Simulation summary

Within ωB97M-V//ωB97X-D3(BJ), gaseous SiF2(OH) (name: difluoro(hydroxo)silicon) is found to have a Si 3s character of the added electron's orbital in the geometry-optimised anion of 41 %, a Si 3p character of the added electron's orbital in the geometry-optimised anion of 33 %, a F 2p character of the added electron's orbital in the geometry-optimised anion of 13 %, a fraction of the relaxed anion's excess-electron orbital outside the occupied free-atom shells of 5 % and a r_rms (added-electron orbital, anion at its optimized geometry) of 1.6 Å.

Within ωB97M-V//ωB97X-D3(BJ), gaseous SiF3 (name: silicon trifluoride) is found to have a Si 3s character of the added electron's orbital in the geometry-optimised anion of 45 %, a Si 3p character of the added electron's orbital in the geometry-optimised anion of 28 %, a F 2p character of the added electron's orbital in the geometry-optimised anion of 20 %, a fraction of the relaxed anion's excess-electron orbital outside the occupied free-atom shells of 6 % and a r_rms (added-electron orbital, anion at its optimized geometry) of 1.6 Å.

Within ωB97M-V//ωB97X-D3(BJ), gaseous SiF2BrI (name: bromodifluoroiodosilane) is found to have a Si 3s character of the added electron's orbital in the geometry-optimised anion of 29 %, an I 5p character of the added electron's orbital in the geometry-optimised anion of 27 %, a Br 4p character of the added electron's orbital in the geometry-optimised anion of 18 %, a Si 3p character of the added electron's orbital in the geometry-optimised anion of 16 %, a F 2p character of the added electron's orbital in the geometry-optimised anion of 4 % and a fraction of the relaxed anion's excess-electron orbital outside the occupied free-atom shells of 5 %.

gaseous SiOF (name: fluorooxosilicon) was studied in ωB97M-V//ωB97X-D3(BJ), where its Si 3s character of the added electron's orbital in the geometry-optimised anion equals 35 %, its O 2p character of the added electron's orbital in the geometry-optimised anion equals 34 %, its Si 3p character of the added electron's orbital in the geometry-optimised anion equals 16 %, its F 2p character of the added electron's orbital in the geometry-optimised anion equals 6 %, its fraction of the relaxed anion's excess-electron orbital outside the occupied free-atom shells equals 7 % and its r_rms (added-electron orbital, anion at its optimized geometry) equals 1.7 Å.

Within ωB97M-V//ωB97X-D3(BJ), gaseous SiOBr2 (name: dibromooxosilicon) is found to have a Si 3s character of the added electron's orbital in the geometry-optimised anion of 27 %, a Br 4p character of the added electron's orbital in the geometry-optimised anion of 27 %, a Si 3p character of the added electron's orbital in the geometry-optimised anion of 22 %, an O 2p character of the added electron's orbital in the geometry-optimised anion of 17 %, a fraction of the relaxed anion's excess-electron orbital outside the occupied free-atom shells of 6 % and a r_rms (added-electron orbital, anion at its optimized geometry) of 2.1 Å.

Within ωB97M-V//ωB97X-D3(BJ), gaseous SiClBr2I (name: dibromochloroiodosilane) is found to have a Si 3s character of the added electron's orbital in the geometry-optimised anion of 29 %, an I 5p character of the added electron's orbital in the geometry-optimised anion of 27 %, a Br 4p character of the added electron's orbital in the geometry-optimised anion of 22 %, a Si 3p character of the added electron's orbital in the geometry-optimised anion of 14 % and a r_rms (added-electron orbital, anion at its optimized geometry) of 2.5 Å.

Within ωB97M-V//ωB97X-D3(BJ), gaseous SiF2Cl (name: chlorodifluorosilyl radical) is found to have a Si 3s character of the added electron's orbital in the geometry-optimised anion of 39 %, a Si 3p character of the added electron's orbital in the geometry-optimised anion of 28 %, a Cl 3p character of the added electron's orbital in the geometry-optimised anion of 17 %, a F 2p character of the added electron's orbital in the geometry-optimised anion of 12 %, a fraction of the relaxed anion's excess-electron orbital outside the occupied free-atom shells of 4 % and a r_rms (added-electron orbital, anion at its optimized geometry) of 1.8 Å.

gaseous SiF2(OSiMe3) (name: difluoro(trimethylsiloxo)silicon) was studied in ωB97M-V//ωB97X-D3(BJ), where its Si 3s character of the added electron's orbital in the geometry-optimised anion equals 40 %, its Si 3p character of the added electron's orbital in the geometry-optimised anion equals 38 %, its F 2p character of the added electron's orbital in the geometry-optimised anion equals 13 %, its O 2p character of the added electron's orbital in the geometry-optimised anion equals 4 % and its r_rms (added-electron orbital, anion at its optimized geometry) equals 1.7 Å.